DFT results

fluorine interstitial defect in amorphous In-Ga-Zn oxide of metal composition In:Ga:Zn = 1:1:2, charge -1, as a fluoride ion, with F bonded to In at 2.19 Å, In at 2.20 Å, Zn at 2.27 Å
functional: r²SCAN
remark: a learned potential made the glass
wavenumber of the highest harmonic normal mode of the defect in a frozen host: 345 cm⁻¹
net atomic charge of that F from Bader analysis: -0.80 e

interstitial F in amorphous InGaZnO4, charge -1, as a fluoride ion, with F bonded to In at 2.10 Å, Zn at 2.24 Å, In at 2.32 Å
functional: r²SCAN
remark: a learned potential made the glass
wavenumber of the highest harmonic normal mode of the defect in a frozen host: 423 cm⁻¹
net atomic charge of that F from Bader analysis: -0.80 e

Cl on O's site in amorphous In-Ga oxide (In:Ga = 2:1), charge +1, as a chloride ion, with Cl bonded to Ga at 2.19 Å, Ga at 2.64 Å, In at 2.89 Å
functional: r²SCAN
remark: a learned potential made the glass
wavenumber of the highest harmonic normal mode of the defect in a frozen host: 332 cm⁻¹
net atomic charge of that Cl from Bader analysis: -0.63 e

fluorine-on-oxygen substitutional defect in amorphous indium-gallium-zinc oxide (In:Ga:Zn molar ratio of 1:4:1), charge +1, as a fluoride ion, with F bonded to Ga at 1.91 Å, In at 2.44 Å
functional: r²SCAN
remark: a learned potential made the glass
wavenumber of the highest harmonic normal mode of the defect in a frozen host: 383 cm⁻¹
net atomic charge of that F from Bader analysis: -0.80 e